Calculated properties

Formula, Symmetry, Case, Method, Remark, ⁹¹Zr nuclear quadrupole coupling constant (NQCC) [MHz], Atomic spin population (Voronoi partitioning) [electrons]
monoclinic zirconia, -, "Ga_Zr-N_O pair, charge -1, spin 1/2, on the O site with 3 Zr at a mean 2.09 Å, about C1 symmetry, nucleus: Zr with 6 O at 2.05 to 2.30 Å and 1 N at 2.21 Å, 2.21 Å from the atom with the most spin", PBEsol on HSE06 geometries, this charge is never the stable one, -24.1, -0.007
ordered Hf0.5Zr0.5O2, "Pc, No. 7", "Sc_Hf defect, polar orthorhombic phase, Hf and Zr in alternate (001) planes, charge 0, spin 1/2, about C1 symmetry, nucleus: Zr with 7 O at 2.02 to 2.27 Å, 2.27 Å from the atom with the most spin", DD-PBE0 on HSE06 geometries, "a lower, rearranged state exists", -34.5, -0.010